r²SCAN gives the (100) surface of MgZr<sub>3</sub>N<sub>4</sub> (I4/mmm, No. 139) (film thickness 6.8 Å) a density of states within about 0.2 eV of the Fermi level of 0.160 states/eV per atom. GGA-PBEsol predicts that the (11-20) surface of Mg<sub>2</sub>CdHgSe<sub>4</sub> (P3m1, No. 156) (film thickness 8.6 Å) has a surface energy of 0.33 J/m2. r²SCAN gives O on the N site (ON) (site 1 of 3) in BaSr<sub>2</sub>MoN<sub>4</sub> (Pmn2<sub>1</sub>, No. 31) (1-in-16 replacement) a lattice constant a of 8.125 Å, a lattice constant b of 6.794 Å, a lattice constant c of 5.866 Å, a mean distance from the doped site to its nearest neighbour of 2.062 Å and a change in volume per atom of -0.050 %. DFT-LDA predicts that a neutral Ni monovacancy (VNi) in HfNiGe (F-43m, No. 216) (24-atom supercell, referenced to the pure elements) (remark: doubtful: it includes the strain energy of another functional's geometry) has a defect formation energy of 2.17 eV. BLYP gives Ni on the Rh site (NiRh) in AcRhH<sub>6</sub> (R-3m, No. 166) (1-in-4 replacement) (remark: doubtful: it includes the strain energy of another functional's geometry) a substitution energy of 1.63 eV. BLYP predicts that the (010) surface of Cd<sub>4</sub>HgS<sub>3</sub>Te<sub>2</sub> (Cm, No. 8) (film thickness 4.3 Å) has an ionization energy of 5.20 eV. PET-OMAD-S (machine-learned potential) predicts that Ba substituting for La (8-fold site) in La4IrO7 (C2/m) (1 in 12) has a substitution energy of 1.07 eV. r²SCAN gives a neutral Ba monovacancy (VBa) (12-fold site) in Ba<sub>3</sub>Ru<sub>2</sub>O<sub>7</sub> (I4/mmm, No. 139) (24-atom supercell) a mean outward shift of the defect site's first shell of neighbours of 0.036 Å and a largest shift of a host atom of 0.086 Å. HSE predicts that a (100) surface slab of BaPd<sub>2</sub>Sb<sub>2</sub> (≈7 Å thick, Pd → Cu substitution at the outermost Pd sites) (remark: doubtful) has a density of states within about 0.2 eV of the Fermi level of 0.384 states/eV per atom. r2SCAN+rVV10 gives Cu substituting for Cd in Mg2Cd2Se3Te (C2) (12.5% Cu) a net spin moment of the cell of 1 μB and a largest spin moment on one atom of 0.347 μB. rev-vdW-DF2 predicts that HfTeSCl<sub>2</sub> (Cm, No. 8) has a mean electron mass of 0.43 m_e. MS0 predicts that the (100) surface of Ti<sub>3</sub>Ge<sub>2</sub> (P4/mbm, No. 127) (film thickness 13.5 Å) has a density of states within about 0.2 eV of the Fermi level of 0.947 states/eV per atom.